Calculated properties

## Si: the Si(001) surface with 1 Ge and 2 Si added, structure 0740a4
PBEsol results
energy from the start: -0.55 eV

## HfO2: monoclinic HfO2 with 2 F and 1 N added, and 2 O removed, in charge state −1, structure da84a0
PBEsol results
energy from the start: -0.21 eV